PBEsol run on HfVS4, 2D form finished: DOS near E_F (about ±0.2 eV) = 0.469 states/eV per atom, near-E_F spin polarization = 77.63 %, maximum site-projected spin moment = 0.885 μ_B
r2SCAN run on NiAgAl2 in R3m, under biaxial strain of +1.5% in the (0001) plane finished: DOS near E_F (about ±0.2 eV) = 0.474 states/eV per atom, ⟨v_F⟩ = 5.573 10⁵ m/s
PBEsol run on NaPb in Pm-3m finished: DOS near E_F (about ±0.2 eV) = 0.422 states/eV per atom, ⟨v_F⟩ = 11.85 10⁵ m/s, ΔE (vs. P4/mmm phase) = 19.45 meV per atom
PBE run on LaSn2Ge2 in P-3m1 finished: DOS near E_F (about ±0.2 eV) = 0.576 states/eV per atom
PBE run on Ru2RhAl in P2/m, at 5 GPa finished: DOS near E_F (about ±0.2 eV) = 1.080 states/eV per atom, ⟨v_F⟩ = 3.359 10⁵ m/s
LDA run on PtIr in R-3m finished: DOS near E_F (about ±0.2 eV) = 1.340 states/eV per atom, ⟨v_F⟩ = 4.886 10⁵ m/s
PBE run on Ti4H5 in P-42m, +3% biaxial strain in the (001) plane, other dimensions held finished: DOS near E_F (about ±0.2 eV) = 0.622 states/eV per atom, energy relative to the unstrained structure = 12.98 meV per atom, average in-plane normal stress (+ tensile, − compressive) = 7.170 GPa
LDA run on TiTaN2 in P-6m2, at 4 GPa finished: DOS near E_F (about ±0.2 eV) = 0.422 states/eV per atom, ⟨v_F⟩ = 3.987 10⁵ m/s
LDA run on MoCoAl in P31m finished: DOS near E_F (about ±0.2 eV) = 0.858 states/eV per atom
PBE+D3(BJ) run on AgZnN in P63/mmc finished: DOS near E_F (about ±0.2 eV) = 0.114 states/eV per atom
PBEsol run on Cu2GeO4 in I-42m, same cell size and shape as Cu2SiO4 finished: DOS near E_F (about ±0.2 eV) = 0.429 states/eV per atom
r2SCAN run on W7Mo in P-4m2 finished: DOS near E_F (about ±0.2 eV) = 0.303 states/eV per atom